Crystal  Symmetry  Method  G-modulus [GPa]  Young's modulus (Y) [GPa]
MnTa4C2S4  #10  r2SCAN+rVV10  80  198
MnFeCo2  #123  DFT-r2SCAN  125  311
Ag2CuAsO4  #1  DFT-r2SCAN  21  57
Sn3Mo15Se19  #11  DFT-r2SCAN  26  64
RbSc2Cl6  #12  DFT-r2SCAN  8  21
Zr6Tl2O  #225  DFT-r2SCAN  38  103
Nd2TeS2  #164  r2SCAN+rVV10  25  66
Ca4Pd4Si3  #15  DFT-r2SCAN  37  96